Relaxed structures from a DFT study of the aqueous cleavage of the Si-O bond of SiF3-OSiH3 (a cluster model of SiO2) by F⁻; 4 further explicit waters

They can include metastable forms and fragments. Learned potentials proposed many of the starting structures.

The reactants' complex (4 F, 11 H, 5 O and 2 Si atoms, charge -1, singlet), relaxed in B3LYP-D4 in a continuum of water:
22
pbc="F F F"
F -0.84 0.176 1.233
Si 0.387 -0.316 2.11
F -0.194 -0.342 3.596
F 1.503 0.808 2.161
O 0.903 -1.774 1.779
Si 1.524 -2.856 0.674
F -1.67 2.129 -1.903
O 0.556 2.76 -0.62
O -3.181 1.921 0.201
O -0.794 -0.26 -2.251
O 1.282 -0.012 -0.525
H 1.601 -4.146 1.393
H 2.875 -2.426 0.259
H 0.611 -2.97 -0.481
H -0.288 2.587 -1.112
H 0.929 1.863 -0.506
H -2.607 2.004 -0.612
H -2.634 1.426 0.828
H -1.186 0.659 -2.136
H -1.463 -0.87 -1.909
H 0.568 -0.187 -1.193
H 2.118 -0.172 -0.986

The products' complex (4 F, 11 H, 5 O and 2 Si atoms, charge -1, singlet), relaxed in B3LYP-D4 in a continuum of water:
22
pbc="F F F"
F 0.106 -1.064 2.096
Si -1.211 -1.268 1.143
F -0.457 -2.651 0.473
F -1.929 0.074 1.87
O -0.208 1.873 -0.314
Si -0.65 2.966 0.852
F -2.406 -2.226 1.716
O 2.31 0.664 -0.247
O -1.334 -0.531 -0.337
O 1.942 -1.999 -0.904
O -0.217 -1.623 -2.564
H -0.125 2.587 2.187
H -0.047 4.259 0.449
H -2.125 3.104 0.925
H 2.621 0.774 0.665
H 1.444 1.132 -0.273
H -0.698 1.004 -0.35
H -0.968 -0.995 -1.134
H 1.277 -2.341 -0.278
H 2.09 -1.063 -0.625
H 0.663 -1.759 -2.133
H -0.076 -0.919 -3.216

An intermediate (4 F, 11 H, 5 O and 2 Si atoms, charge -1, singlet), relaxed in B3LYP-D4 in a continuum of water:
22
pbc="F F F"
F 0.363 2.803 1.312
Si 1.127 1.476 0.614
F 0.429 1.781 -0.898
F 2.487 2.387 0.159
O -0.152 0.355 0.976
Si -0.326 -0.709 2.21
F 1.911 1.08 2.074
O -1.469 -0.774 -2.592
O 0.742 -1.836 -1.462
O 2.07 -0.01 -0.186
O -2.43 0.619 -0.465
H -1.586 -1.457 1.961
H -0.444 -0.039 3.531
H 0.787 -1.69 2.273
H -2.129 -1.432 -2.858
H -2.573 1.553 -0.677
H 1.521 -0.703 -0.687
H 0.455 -2.524 -0.842
H 2.796 0.264 -0.768
H -0.094 -1.485 -1.872
H -1.586 0.599 0.056
H -1.896 -0.257 -1.86

An intermediate (4 F, 11 H, 5 O and 2 Si atoms, charge -1, singlet), relaxed in B3LYP-D4 in a continuum of water:
22
pbc="F F F"
F 0.982 1.847 1.052
Si -0.615 1.882 0.669
F -1.398 3.314 0.641
F -0.186 2.115 -0.955
O -1.411 0.476 0.297
Si -2.327 -0.563 1.218
F -0.984 1.731 2.316
O 1.063 -2.5 0.014
O 2.751 -0.316 0.214
O -0.372 -1.081 -1.872
O 1.826 0.649 -2.257
H -1.507 -1.202 2.273
H -3.477 0.147 1.824
H -2.821 -1.6 0.284
H 0.498 -2.666 0.783
H 2.166 -1.111 0.239
H 2.255 0.37 0.692
H 2.274 0.299 -1.452
H 0.471 -2.078 -0.658
H -0.81 -0.469 -1.246
H 1.216 1.32 -1.896
H 0.407 -0.563 -2.179

An intermediate (4 F, 11 H, 5 O and 2 Si atoms, charge -1, singlet), relaxed in B3LYP-D4 in a continuum of water:
22
pbc="F F F"
F 0.004 -1.666 0.742
Si 0.184 -1.365 -0.959
F -0.369 -2.951 -1.293
F 0.447 -1.085 -2.636
O 0.749 0.304 -0.61
Si 1.47 1.319 -1.691
F 1.786 -1.95 -0.836
O -2.483 0.769 0.819
O 0.57 -0.533 3.078
O -1.472 -0.755 -1.054
O -0.113 1.396 1.476
H 0.549 1.77 -2.764
H 1.878 2.52 -0.913
H 2.685 0.733 -2.305
H -2.149 0.174 0.069
H -1.123 1.244 1.317
H 0.481 -1.111 2.285
H 1.512 -0.553 3.311
H -2.087 -1.47 -1.267
H -2.983 1.48 0.391
H 0.163 0.774 2.227
H 0.301 0.954 0.613

An intermediate (4 F, 11 H, 5 O and 2 Si atoms, charge -1, singlet), relaxed in B3LYP-D4 in a continuum of water:
22
pbc="F F F"
F -0.132 -1.64 0.436
Si -0.135 -1.272 -1.232
F -0.618 -2.831 -1.643
F -0.068 -0.769 -2.849
O 0.584 0.481 -0.751
Si 2.193 0.939 -0.968
F 1.51 -1.706 -1.315
O -2.962 0.563 0.979
O 0.8 -0.307 2.631
O -1.732 -0.634 -1.052
O -0.499 1.699 1.223
H 2.577 0.709 -2.372
H 2.223 2.389 -0.661
H 3.093 0.23 -0.034
H -3.142 -0.081 1.679
H -0.043 1.145 1.898
H 0.558 -0.854 1.854
H 1.763 -0.214 2.58
H -2.068 -0.255 -1.876
H -2.545 0.04 0.238
H -1.438 1.38 1.241
H 0.079 0.989 -0.007

An intermediate (4 F, 11 H, 5 O and 2 Si atoms, charge -1, singlet), relaxed in B3LYP-D4 in a continuum of water:
22
pbc="F F F"
F -0.68 -1.38 -1.294
Si -0.486 -1.908 0.32
F -0.361 -2.489 1.93
F -0.715 -3.449 -0.191
O 1.063 -1.325 0.342
Si 2.244 -1.193 1.483
F -2.075 1.984 -2.266
O -1.793 1.692 0.103
O -1.802 -0.957 0.743
O 0.542 0.847 -2.335
O 0.9 2.107 0.102
H 1.782 -0.405 2.651
H 2.697 -2.529 1.943
H 3.385 -0.494 0.847
H 0.921 1.692 -0.796
H -1.854 0.726 0.321
H 1.166 3.028 -0.037
H -2.046 -1.029 1.678
H -1.986 1.851 -1.243
H 0.217 -0.006 -1.98
H -0.284 1.323 -2.548
H -0.834 1.915 0.229
